First-principles data

| formula | case | theory | remark | reacting Si-O distance at the transition state (shorter of two) [Å] | reacting Si-O distance at the transition state (longer of two) [Å] | reacting Hf-O distance at the transition state (shorter of two) [Å] | reacting Hf-O distance at the transition state (longer of two) [Å] |
|---|---|---|---|---|---|---|---|
| amorphous SiO2 with 4.1 OH per 100 Å² of surface | reaction O-[C3H9Si]* + Hf(OiPr)4 → O-Hf(OiPr)3* + [C3H9Si]OiPr (Hf(OiPr)4 = tetraisopropoxohafnium) at a full inhibitor layer of (dimethylamino)trimethylsilane (bound by SiMe3(NMe2) + H* → SiC3H9* + C2H7N; 2.8 per nm²), 1.45 nm² periodic slab model | r²SCAN+rVV10 | an unconfirmed saddle; one patch of a glass that a learned potential made; the slab has a lower form | 1.81 | 2.45 | 2.02 | 2.47 |